DFT results

Compound & Space group & System & Method & Remark & Result \\
\hline
gas-phase electron-impact dissociative ionization e + ZrF₄(OH₂) → ZrF₃(OH₂)⁺ + F + 2e & - & - & PBE0-D3(BJ)//ωB97X-D3(BJ) & not checked against measurements & 0 K thermochemical threshold energy 12.83 eV \\
surface step CH₂CHCH₂* + O* → CH₂CHCH* + OH* on the (0001) face of cobalt & - & - & harmonic transition-state theory on rev-vdW-DF2 & this method missed its lab check on barriers & log10 of the site-normalized forward rate constant in s⁻¹ at unit coverages, 200 °C 2.2; log10 of the site-normalized forward rate constant in s⁻¹ at unit coverages, 300 °C 4.1; log10 of the site-normalized forward rate constant in s⁻¹ at unit coverages, 400 °C 5.4; log10 of the reverse rate constant in s⁻¹ at 300 °C, per site at unit coverages 6.5 \\
adsorbate-free Si(100) with buckled Si-Si dimers in a p(2×2) arrangement & - & C atom (bonded to 3 H and N) of intact adsorbed MeNH2, surface coverage 0.85 nm⁻² & r²SCAN+rVV10 & - & C–H bond length 1.09 Å; C–N bond length 1.49 Å; vertical position with respect to the top non-H surface atom prior to adsorption 1.4 Å \\
gas-phase reaction Hf(CH3O)3Cp + SiH3NHSiH3 → Hf(N(SiH3)2)(CH3O)3 + CpH & - & second reactant: a molecular model of an imide bridge; surface modeled: silicon nitride & transition-state theory with Eckart tunneling on r²SCAN-D4//ωB97X-D3(BJ) & not checked against measurements & log10 of the bimolecular rate constant in cm³/(molecule·s) at 100 °C (high-pressure limit) -27.7; log10 of the bimolecular rate constant in cm³/(molecule·s) at 200 °C (high-pressure limit) -25.4; log10 of the bimolecular rate constant in cm³/(molecule·s) at 300 °C (high-pressure limit) -23.8; log10 of the bimolecular rate constant in cm³/(molecule·s) at 400 °C (high-pressure limit) -22.7 \\
monoclinic P21/c ZrO₂ with 3.12% cation-site Mg doping and 1.56% of O sites vacant for charge compensation & - & lattice-matched to the polar phase's (001) plane under +3% biaxial strain, own minimum-energy orientation, cation disorder from a single Zr₃₁MgO₆₃ SQS & DFT-LDA & not checked against measurements & ΔE relative to the polar Pca2_1 film -103.0 meV per formula unit \\
neutral B–N bond hydrolysis in B(OH)₂–NHSiH₃ (SiBN cluster model) in water & - & model with 3 extra explicit waters, reacting associatively in pure water & ωB97M-V/SMD//B3LYP-D4 & this method missed its lab check; in ωB97M-V/SMD it lies below a neighboring minimum, so is no barrier from that side & Gibbs free energy change at 25 °C from the separated reactants to transition state 1 (B-O bond-forming step) 65.6 kJ mol⁻¹ \\
interstitial metal atom, Cu, in organosilicate low-k dielectric (SiCOH) with [CH3]/[Si] = 2/3 & - & +1 charge state, average over supercells & RPA on r²SCAN's orbitals & not checked against measurements; the glass is a bond-switching model; from 1 of 4 cells & correction to the r2SCAN barrier for migrating 10 Å from the lowest-energy site 0.00 eV \\
clean (110)-oriented molybdenum surface & - & one impact of a neutral 5 eV Cl atom, perpendicular incidence, nominal impact point 0.1 Å from the topmost Mo, incidence axis 0.10 Å from Mo in the top layer and 1.47 Å from Mo 2.1 Å below that layer, Ts = 0 K & r²SCAN molecular dynamics & one trajectory, not a mean & deepest penetration of the chlorine projectile beneath the uppermost slab atom (negative if it stays above that atom) -1.66 Å; closest-approach distance r_min of the projectile to any molybdenum atom 1.68 Å; largest recoil energy imparted to any one molybdenum atom of the target 4.75 eV \\
C₂H₄_ad → 2 CH₂_ad on Ru(0001) & - & - & rev-vdW-DF2 & this method missed its lab check & Ea from the adsorbed reactant 0.97 eV; ETS relative to the gas-phase reactant -0.48 eV \\
CuAl2 & I4/mcm & interstitial B, under 1 bar each of B2H6 and H2, if no compound forms & RPBE on rescaled r²SCAN geometries & not checked against measurements; beyond the dilute limit, so only a formal value & log₁₀ solubility of B (B/host atomic ratio) at 400 °C -1.6; log₁₀ solubility of B (B/host atomic ratio) at 800 °C 1.2 \\
scission of surface-bound Zn(C₂H₅)F into surface-bound ZnF and C₂H₅ on Rh(111) & - & - & harmonic transition-state theory on r²SCAN+rVV10//rev-vdW-DF2 & the same calculation in rev-vdW-DF2 missed its lab check on barriers; the saddle is mainly another motion than the bond's breaking; the slab's lower magnetic state isn't used & log10(kf/s⁻¹) at 200 °C 10.2; log10(kf/s⁻¹) at 300 °C 10.6; log10(kf/s⁻¹) at 400 °C 10.9; log10 of the reverse rate constant in s⁻¹ at 300 °C, per site at unit coverages 5.6; log10 of the reaction probability per gas-surface collision at 300 °C 0.0 \\
SiMe4 adsorbed on bare amorphous InGaZnO4 & - & adsorbed as the whole molecule, 0.86 per square nanometre & r²SCAN+rVV10 & one small patch, and a learned potential made the glass & shortest bond from adsorbate C to surface Zn 2.47 Å; largest change in silicon-carbon bond length on adsorption 0.028 Å \\